Computed values

According to optB88-vdW, cobalt disilicide (CoSi₂) in I4/mcm, tetragonal (at 4.5 gigapascals) has a lowest ω_opt(Γ) (< 0 if imaginary) of 179.2 1/cm.
At the MACE-MPA-0 (machine-learned potential) level, Hg4 Mg1 S1 Te4 in Imm2, orthorhombic ([001] axis strained uniaxially by -3%) shows a lowest ω_opt(Γ) (< 0 if imaginary) of 17.86 1/cm.
At the HSE06+D3 level, gamma-H₄NBr ([100] axis strained uniaxially by +0.75%) shows a lowest ω_opt(Γ) (< 0 if imaginary) of 73.54 1/cm.
At the PBEsol level, Bi1 Br1 Ca2 in R3̄m, rhombohedral shows a lowest ω_opt(Γ) (< 0 if imaginary) of 44.75 1/cm.
According to PBEsol, Au1 Cs1 Rb1 Sb1 in P2₁/m, monoclinic (using the CsRbAgSb cell parameters) has a lowest ω_opt(Γ) (< 0 if imaginary) of 25.26 1/cm.
According to HSE06, Bi1 K2 S4 Y1 in P2/m, monoclinic ([100] axis strained uniaxially by +2.25%) has a lowest ω_opt(Γ) (< 0 if imaginary) of 47.87 1/cm.
According to HSE06+D3(BJ), TaMoS3Te in P3m1 has a lowest ω_opt(Γ) (< 0 if imaginary) of 31.73 1/cm.
At the optB88-vdW level, Au2 Br6 Sn1 in R3̄, rhombohedral (at 4 gigapascals) shows a lowest ω_opt(Γ) (< 0 if imaginary) of 36.07 1/cm.
According to r2SCAN, K2BaCdBiSb in I212121 has a lowest ω_opt(Γ) (< 0 if imaginary) of 20.67 1/cm.
According to r2SCAN, Ag2 Ca1 Ga1 Ge1 in I4mm, tetragonal has a lowest ω_opt(Γ) (< 0 if imaginary) of 60.91 1/cm.
According to LDA, zincblende magnesium selenide ((001) in-plane biaxial strain of +3%) has a lowest ω_opt(Γ) (< 0 if imaginary) of 262.0 1/cm, a direction-averaged optical dielectric constant of 4.795, a polarization-averaged long-wavelength refractive index of 2.190 and a linear birefringence (e-ray index minus o-ray index) of -0.010. When unstrained MgSe (phase not stated) is measured, the refractive index is 2.42 (at 589 nm). When unstrained MgSe (rock-salt, Fm-3m) is measured, the electronic permittivity is 5.95.
According to HSE06, beta-hafnium molybdate has a lowest ω_opt(Γ) (< 0 if imaginary) of 67.83 1/cm.